Calculated properties

- AgZnAu4Cd2Ba2 (C222, no. 21): GGA-PBEsol (remark: doubtful) mixing enthalpy with respect to I-4m2 BaCdAu2Ag and I-4m2 BaCdAu2Zn -11.30 meV atom⁻¹